First-principles data

At the r2SCAN meta-GGA level, a neutral native Cr interstitial in Cr2Ta2C3 in P-1 (periodic cell with 35 atoms) shows a density of states within about 0.4 eV of the Fermi energy of 0.501 states/eV per atom.

At the HSE06 hybrid DFT level, Ba2Si3O8 in P21/c shows a computed electronic band gap of 6.30 eV.

At the DFT (PBEsol) level, Si replacing Sb (7-fold site) in Ba2SrSn2Sb4 in C2/m (substituted fraction x = 1/16) shows a density of states within about 0.4 eV of the Fermi energy of 0.342 states/eV per atom.

At the DFT (PBEsol) level, a film with its surfaces parallel to the (100) planes of ZrAuCu (≈8 Å thick, Au → Pt substitution at the outermost Au sites) shows a spin polarization P close to the Fermi level of 10.48 %.